DFT results

We ran r²SCAN on NaBiSe2 [I41/amd] and found that its electronic contribution to the dielectric constant is 19.99.

We ran r²SCAN on perovskite BaZrS3 [Pnma] and found that its electronic contribution to the dielectric constant is 8.29.

We ran r²SCAN on NaLi3Zn2Cl8 [P21/m] and found that its electronic contribution to the dielectric constant is 2.78.

We ran r²SCAN on RbLiSiF6 [No. 216] and found that its electronic contribution to the dielectric constant is 1.90, its lowest optic-mode frequency ω_opt,min is 123 cm-1, its maximum zone-center phonon frequency with LO-TO splitting is 784 cm-1 and its inverse effective dielectric constant (1/ε∞ − 1/ε_0) is 0.449.

We ran r²SCAN on PbLuCuSe2S [Cmcm] and found that its electronic contribution to the dielectric constant is 10.26, its minimum optical phonon frequency at q = 0 is 5 cm-1 and its maximum zone-center phonon frequency with LO-TO splitting is 289 cm-1.

We ran r²SCAN on K2Zr(PO4)2 [No. 147] and found that its electronic contribution to the dielectric constant is 2.55, its lowest optic-mode frequency ω_opt,min is 91 cm-1, its maximum zone-center phonon frequency with LO-TO splitting is 1195 cm-1, its refractive index for light polarised along the slowest principal axis is 1.61 and its largest principal component of the Born dynamical charge on zirconium is 5.72 e.

We ran r²SCAN on pyrochlore Hg2Nb2O7 and found that its electronic contribution to the dielectric constant is 6.91, its minimum optical phonon frequency at q = 0 is -109 cm-1 and its maximum zone-center phonon frequency with LO-TO splitting is 872 cm-1.

We ran r²SCAN on ordered Zr0.75Ti0.25O2 [No. 121] and found that its electronic contribution to the dielectric constant is 5.26, its minimum optical phonon frequency at q = 0 is 103 cm-1, its maximum zone-center phonon frequency with LO-TO splitting is 799 cm-1 and its average frequency ω_avg of the polar lattice vibrations is 129 cm-1.

When Cs2WO4 [No. 62] is calculated with r²SCAN, the electronic contribution to the dielectric constant is 2.66, the minimum optical phonon frequency at q = 0 is 15 cm-1 and the maximum zone-center phonon frequency with LO-TO splitting is 938 cm-1.

When KAs4O6Cl [No. 191] is calculated with r²SCAN, the electronic contribution to the dielectric constant is 3.53.

When Sc(SCN)S [Pmmn] is calculated with r²SCAN, the electronic contribution to the dielectric constant is 4.38.

When HgBO2 [No. 5] is calculated with HSE06, the electronic contribution to the dielectric constant is 3.10, the minimum optical phonon frequency at q = 0 is 50 cm-1 and the maximum zone-center phonon frequency with LO-TO splitting is 1500 cm-1.

We ran r²SCAN on BiScB2S6 [R-3] and found that its electronic contribution to the dielectric constant is 8.14.

When tetragonal TlInSe2 [No. 140] is calculated with r²SCAN, the electronic contribution to the dielectric constant is 8.44.

When RbPbF3 [R3c] is calculated with r²SCAN, the electronic contribution to the dielectric constant is 2.64, the minimum optical phonon frequency at q = 0 is 74 cm-1, the maximum zone-center phonon frequency with LO-TO splitting is 397 cm-1 and the average frequency ω_avg of the polar lattice vibrations is 145 cm-1.

We ran r²SCAN on NaHoTi2O6 [No. 57] and found that its electronic contribution to the dielectric constant is 5.21, its minimum optical phonon frequency at q = 0 is 63 cm-1, its maximum zone-center phonon frequency with LO-TO splitting is 864 cm-1 and its average frequency ω_avg of the polar lattice vibrations is 139 cm-1.

When CsBF4 [No. 141] is calculated with r²SCAN, the electronic contribution to the dielectric constant is 1.93, the lowest optic-mode frequency ω_opt,min is 30 cm-1, the maximum zone-center phonon frequency with LO-TO splitting is 1138 cm-1 and the spectral width with ε′ < 0 between 770 and 1250 cm⁻¹ is 58 cm-1.

We ran r²SCAN on CuSbS2 [No. 36] and found that its electronic contribution to the dielectric constant is 11.08, its minimum optical phonon frequency at q = 0 is 42 cm-1 and its maximum zone-center phonon frequency with LO-TO splitting is 344 cm-1.

We ran r²SCAN on SrSiTeO6 [No. 149] and found that its electronic contribution to the dielectric constant is 3.13, its minimum optical phonon frequency at q = 0 is 128 cm-1, its maximum zone-center phonon frequency with LO-TO splitting is 822 cm-1 and its average frequency ω_avg of the polar lattice vibrations is 198 cm-1.

We ran r²SCAN on Cs2Na3(CN2)2(N3) [No. 8] and found that its electronic contribution to the dielectric constant is 2.69, its lowest optic-mode frequency ω_opt,min is 36 cm-1, its maximum zone-center phonon frequency with LO-TO splitting is 2167 cm-1 and its Na vibrational wavenumber (in phase with its own images) is 191 cm-1.

When CdAlSiAs3 [No. 20] is calculated with r²SCAN, the electronic contribution to the dielectric constant is 10.25.

When Sr5Ta4O15 [No. 165] is calculated with r²SCAN, the electronic contribution to the dielectric constant is 4.20, the minimum optical phonon frequency at q = 0 is 38 cm-1, the maximum zone-center phonon frequency with LO-TO splitting is 876 cm-1 and the average frequency ω_avg of the polar lattice vibrations is 119 cm-1.

When PtSnS [No. 29] is calculated with r²SCAN, the electronic contribution to the dielectric constant is 16.97, the minimum optical phonon frequency at q = 0 is 88 cm-1 and the maximum zone-center phonon frequency with LO-TO splitting is 330 cm-1.

In experiments on Ga2O3 (R-3c), the electronic permittivity is 3.69 (α, corundum). When corundum-type Ga2O3 is calculated with r²SCAN, the electronic contribution to the dielectric constant is 3.99.